Calculated properties

Calculations on Na2NiCuAs2 in P-6m2, #187 with MACE-MPA-0 (machine-learned potential) (remark: without LO-TO splitting) yield a maximum zone-center phonon frequency (no LO-TO splitting) of 238 cm-1.
Calculations on ReNiSn in F-43m, #216 with r²SCAN (remark: without LO-TO splitting) yield a maximum zone-center phonon frequency (no LO-TO splitting) of 241 cm-1.
Calculations on Ba2ZrS2Te2 in I4/mmm, #139 with SevenNet-0 (machine-learned potential) (remark: without LO-TO splitting) yield a maximum zone-center phonon frequency (no LO-TO splitting) of 244 cm-1.
With PET-OMAD-S (machine-learned potential), we obtain for ScHf2VC4 in P2/m, #10 (remark: without LO-TO splitting) a maximum zone-center phonon frequency (no LO-TO splitting) of 724 cm-1.
With PET-OMat-S (machine-learned potential), we obtain for Hf2MnIr2NiAl2 in P-4m2, #115 (remark: without LO-TO splitting) a maximum zone-center phonon frequency (no LO-TO splitting) of 310 cm-1.
With MACE-MPA-0 (machine-learned potential), we obtain for yttrium disulfide in P42/mnm, #136 (remark: without LO-TO splitting) a maximum zone-center phonon frequency (no LO-TO splitting) of 322 cm-1.
With SevenNet-0 (machine-learned potential), we obtain for MgTi3Fe4 in R-3m, #166 (remark: without LO-TO splitting) a maximum zone-center phonon frequency (no LO-TO splitting) of 321 cm-1.
Calculations on AlSiTaO6 in P42nm, #102 with MACE-MPA-0 (machine-learned potential) (remark: without LO-TO splitting) yield a maximum zone-center phonon frequency (no LO-TO splitting) of 880 cm-1.
With HSE06, we obtain for BaMg2Cd3 in P4/mmm, #123 (remark: without LO-TO splitting) a maximum zone-center phonon frequency (no LO-TO splitting) of 183 cm-1.
Calculations on Ti4FeAu in P4/mmm, #123 with SevenNet-0 (machine-learned potential) (remark: without LO-TO splitting) yield a maximum zone-center phonon frequency (no LO-TO splitting) of 258 cm-1.
With HSE06+D3(BJ), we obtain for C3H5AuClN in P21/m, #11 (at 0.5 GPa) (remark: without LO-TO splitting) a maximum zone-center phonon frequency (no LO-TO splitting) of 3172 cm-1.
With PBEsol, we obtain for ordered Ba0.75Ca0.25Se in P4/mmm, #123 (remark: without LO-TO splitting) a maximum zone-center phonon frequency (no LO-TO splitting) of 188 cm-1.
With MACE-MPA-0 (machine-learned potential), we obtain for Hf5Rh in C2/m, #12 (remark: without LO-TO splitting) a maximum zone-center phonon frequency (no LO-TO splitting) of 133 cm-1.
Calculations on Ru2PtPdNi4 in Pmm2 with MACE-MPA-0 (machine-learned potential) (remark: without LO-TO splitting) yield a maximum zone-center phonon frequency (no LO-TO splitting) of 210 cm-1.
With EAM (force field), we obtain for MoPt5Cu4 in P4/mmm, #123 (remark: without LO-TO splitting) a maximum zone-center phonon frequency (no LO-TO splitting) of 234 cm-1.
Calculations on hexagonal tripotassium bismuthide in P63/mmc, #194 (at 1 GPa) with PBEsol (remark: without LO-TO splitting) yield a maximum zone-center phonon frequency (no LO-TO splitting) of 139 cm-1.
With PET-OMat-S (machine-learned potential), we obtain for RuAu4Cu3 in Pmmm, #47 (remark: without LO-TO splitting) a maximum zone-center phonon frequency (no LO-TO splitting) of 198 cm-1.
Calculations on Rb2In2PbSn in P4mm with MACE-MPA-0 (machine-learned potential) (remark: without LO-TO splitting) yield a maximum zone-center phonon frequency (no LO-TO splitting) of 109 cm-1.
Calculations on Cs5AuAs2 in R-3m, #166 with r²SCAN (remark: without LO-TO splitting) yield a maximum zone-center phonon frequency (no LO-TO splitting) of 187 cm-1.
With MACE-MPA-0 (machine-learned potential), we obtain for Sb2GaPAs2 in Imm2, #44 (on the lattice of In2GaPAs2) (remark: without LO-TO splitting) a maximum zone-center phonon frequency (no LO-TO splitting) of 318 cm-1.
Calculations on Ba4CuO5 in I4/m, #87 with MACE-MPA-0 (machine-learned potential) (remark: without LO-TO splitting) yield a maximum zone-center phonon frequency (no LO-TO splitting) of 347 cm-1.
With MACE-MPA-0 (machine-learned potential), we obtain for MnAu2Ga in Fm-3m, #225 (remark: without LO-TO splitting) a maximum zone-center phonon frequency (no LO-TO splitting) of 152 cm-1.
With PET-OMAD-S (machine-learned potential), we obtain for Nb6V in R-3, #148 (remark: without LO-TO splitting) a maximum zone-center phonon frequency (no LO-TO splitting) of 195 cm-1.
With PET-MAD-S 1.6 (machine-learned potential), we obtain for La2Pt in Pnma, #62 (remark: without LO-TO splitting) a maximum zone-center phonon frequency (no LO-TO splitting) of 122 cm-1.